Computed values

We ran r2SCAN on HSE06 geometries on As on Si's site next to N on C's site in 4H-SiC (space group P63mc) (4H polytype, charge +1, spin 1/2, on the hexagonal site of C and the quasi-cubic site of Si, about Cs symmetry, nucleus: C with 3 Si at 1.88 to 1.91 Å and 1 As at 1.92 Å, 1.92 Å from the atom with the most spin, mean of 2 alike) and found that its net spin on the atom (in its Voronoi cell) is 0.049 electrons.
We ran r2SCAN on HSE06 geometries on v_As in gallium arsenide GaAs (charge 0, spin 1/2, about Cs symmetry, nucleus: As with 4 Ga at 2.45 to 2.46 Å, 6.28 Å from the atom with the most spin, mean of 2 alike) (remark: this charge is never the stable one) and found that its net spin on the atom (in its Voronoi cell) is 0.018 electrons.
We ran PBEsol on HSE06 geometries on Rh_i in Si (charge 0, spin 1/2, about C2v symmetry, nucleus: Si with 4 Si at 2.36 to 2.39 Å and 1 Rh at 2.73 Å, 2.73 Å from the atom with the most spin, mean of 4 alike) (remark: not a gapped ground state in this method; sensitive to the k-mesh) and found that its net spin on the atom (in its Voronoi cell) is 0.022 electrons.
We ran PBEsol on HSE06 geometries on v_O in hexagonal La2O3 (charge -1, spin 1/2, on the O site with 6 La at a mean 2.73 Å, about C3v symmetry, nucleus: La with 6 O at 2.37 to 2.85 Å, 3.72 Å from the atom with the most spin, mean of 3 alike) (remark: this charge is never the stable one; the defect's images may have set the spin's place) and found that its net spin on the atom (in its Voronoi cell) is 0.076 electrons.
We ran PBEsol on HSE06 geometries on F on O's site next to Sn on Si's site in alpha-quartz SiO2 (space group P3221) (charge 0, spin 1/2, about C1 symmetry, nucleus: Sn with 3 O at 1.93 to 1.97 Å, part of the defect and with the most spin) and found that its net spin on the atom (in its Voronoi cell) is 0.457 electrons.
When Cu_i in monoclinic HfO2 (charge +2, spin 1/2, about Ci symmetry, nucleus: Hf with 7 O at 2.03 to 2.25 Å, 3.78 Å from the atom with the most spin, mean of 2 alike) is calculated with HSE06, the net spin on the atom (in its Voronoi cell) is 0.002 electrons and the net d spin on the atom (in its PAW sphere) is 0.002 electrons.
When the (O_i–Al_Si) defect complex in β-N4Si3 (charge +1, spin 1, about C1 symmetry, nucleus: Si with 4 N at 1.72 to 1.74 Å, 3.49 Å from the atom with the most spin) is calculated with HSE06, the net spin on the atom (in its Voronoi cell) is 0.005 electrons, the net s spin on the atom (in its PAW sphere) is -0.002 electrons, the net p spin on the atom (in its PAW sphere) is -0.004 electrons and the net d spin on the atom (in its PAW sphere) is 0.006 electrons.
When Cu on Ti's site in tetragonal SrTiO3 (space group I4/mcm) (charge -1, spin 1, about C1 symmetry, nucleus: Ti with 6 O at 1.91 to 2.01 Å, 3.9 Å from the atom with the most spin, mean of 3 alike) is calculated with HSE06 (remark: some of the distortion may be the host's own), the net spin on the atom (in its Voronoi cell) is 0.013 electrons, the net s spin on the atom (in its PAW sphere) is 0.002 electrons, the net p spin on the atom (in its PAW sphere) is 0.006 electrons and the net d spin on the atom (in its PAW sphere) is 0.010 electrons.